Computed values

Crystal; Space group; Method; Result
trigonal Ba2H2Se; P-3m1, trigonal; BLYP; "C13 19.38 GPa; C33 56.65 GPa; C44 20.56 GPa; Poisson's ratio (Voigt–Reuss–Hill average) 0.239; longitudinal wave velocity of the polycrystalline aggregate 3.650 km s⁻¹; aggregate shear-wave velocity V_S 2.139 km s⁻¹"
tetragonal ordered LaCoGe0.5Si0.5; P4mm, tetragonal; GGA-PBEsol; "C13 42.85 GPa; C33 67.94 GPa; C44 23.05 GPa; maximum local spin moment 0.364 μ_B; Poisson's ratio (Voigt–Reuss–Hill average) 0.277; longitudinal wave velocity of the polycrystalline aggregate 3.875 km s⁻¹"
CdHg3Zn2S6; P3m1; GGA-PBEsol; "C13 47.76 GPa; C33 114.9 GPa; C44 17.71 GPa; Poisson's ratio (Voigt–Reuss–Hill average) 0.360"
rhombohedral CaIPSr; R3m, rhombohedral; GGA-PBEsol; "C13 19.75 GPa; C33 52.19 GPa; C44 19.65 GPa; Poisson's ratio (Voigt–Reuss–Hill average) 0.245"